First-principles data

stack of α-In2Se3-type In2S3 (fourfold side up), α-In2Se3-type In2S3 (fourfold side down) and α-In2Se3-type In2S3 (fourfold side down) (bottom to top) in AcBbA BcCaB CaAbC stacking, stacking listed bottom to top, anions in uppercase / r2SCAN+rVV10 (remark: not checked against measurements; rough, as the gap is nearly or fully closed) / share of the conduction band minimum on layer 2 from the bottom: 54 % / share of the conduction band minimum on layer 3 from the bottom: 3 %